First-principles data

r²SCAN+rVV10 on rescaled rev-vdW-DF2 geometries gives a single Ag_Si substitution in the top atomic plane of the Si-terminated (10-11) surface of hexagonal MoSi2 (remark: the same calculation in rev-vdW-DF2 missed its lab check on pure metals) a substitutional energy of Ag at the Si site (μ_Ag and μ_Si from the pure solids) of 1.16 eV and a segregation energy relative to the equivalent site 4.5 Å below the surface (negative if this site is favored) of -1.55 eV.

r²SCAN+rVV10 on rescaled rev-vdW-DF2 geometries gives substitutional Ti replacing one Si atom at a depth of 5.4 Å beneath the Si-terminated C49-TiSi2(021) surface (axes a < c < b) (remark: the same calculation in rev-vdW-DF2 missed its lab check on pure metals; the real surface would probably be partly covered by its own adatoms) a substitutional energy of Ti at the Si site (μ_Ti and μ_Si from the pure solids) of 0.53 eV.

PBEsol on r²SCAN geometries gives P on Ru's site in amorphous Ru46W28N26 (mean over sites) (remark: not checked against measurements; a learned potential made the glass; only 2 sites gave a value) a substitution energy with bulk P and bulk Ru as reference states of -1.14 eV.

RPBE on rescaled rev-vdW-DF2 geometries gives the Pd_Si defect 4.4 Å beneath the Co/Si-terminated (100) surface of CoSi (remark: the same calculation in rev-vdW-DF2 missed its lab check on pure metals; the clean slab may be magnetic) a substitutional energy of Pd at the Si site (μ_Pd and μ_Si from the pure solids) of 2.10 eV.

RPBE on r²SCAN geometries predicts that Zr on Ni's site in amorphous Ni50Zr50 (mean over sites) (remark: not checked against measurements; a learned potential made the glass; only 2 sites gave a value) has a substitution energy with bulk Zr and bulk Ni as reference states of 1.80 eV.

RPBE on rescaled rev-vdW-DF2 geometries gives Zn_Sc in ScSi(010) (Sc termination, depth 2.6 Å) (axes c < a < b) (remark: the same calculation in rev-vdW-DF2 missed its lab check on pure metals) a substitutional energy of Zn at the Sc site (μ_Zn and μ_Sc from the pure solids) of 2.53 eV and a segregation energy relative to the equivalent site 4.8 Å below the surface (negative if this site is favored) of 0.00 eV.

BEEF-vdW on rescaled rev-vdW-DF2 geometries predicts that Sn_Ru in Ru(10-11) (site depth 4.4 Å) (remark: the same calculation in rev-vdW-DF2 missed its lab check on pure metals) has a substitution energy referenced to solid α-Sn and solid Ru of 0.68 eV.

r²SCAN+rVV10 on rescaled rev-vdW-DF2 geometries gives Al/Ru-terminated RuAl(110) with one Al atom 2.1 Å below the surface replaced by Hf (remark: the same calculation in rev-vdW-DF2 missed its lab check on pure metals; the slab may have a lower magnetic state) a substitutional energy of Hf at the Al site (μ_Hf and μ_Al from the pure solids) of -0.50 eV and a segregation energy relative to the equivalent site 4.2 Å below the surface (negative if this site is favored) of -0.09 eV.

r²SCAN+rVV10 on rescaled rev-vdW-DF2 geometries gives Sc replacing one Si atom at a depth of 3.5 Å in Ni-terminated δ-Ni2Si(100) (axes b < a < c) (remark: the same calculation in rev-vdW-DF2 missed its lab check on pure metals; the clean slab may be magnetic) a substitutional energy of Sc at the Si site (μ_Sc and μ_Si from the pure solids) of 1.07 eV.

rev-vdW-DF2 predicts that Pd substituting for one Co atom at a depth of 3.8 Å in Si-terminated CoSi2(111) (remark: this method missed its lab check on pure metals; the thin clean slab is slightly more stable with its upper planes slid) has a Pd-on-Co substitutional formation energy E_form with chemical potentials from the elemental solids (Co ferromagnetic) of 0.68 eV.

BEEF-vdW on rescaled rev-vdW-DF2 geometries gives a substitutional Nb atom in the top layer of Mo(100) (remark: the same calculation in rev-vdW-DF2 missed its lab check on pure metals; a whole plane shifted sideways, so it may depend on the slab's size) a substitutional energy of Nb at the Mo site (μ_Nb and μ_Mo from the pure solids) of -0.46 eV and a segregation energy relative to the equivalent site 4.6 Å below the surface (negative if this site is favored) of -0.25 eV.

BEEF-vdW on rescaled rev-vdW-DF2 geometries gives Sc_Rh in Rh(110) (site depth 4.0 Å) (remark: the same calculation in rev-vdW-DF2 missed its lab check on pure metals) a substitutional energy of Sc at the Rh site (μ_Sc and μ_Rh from the pure solids) of -2.32 eV.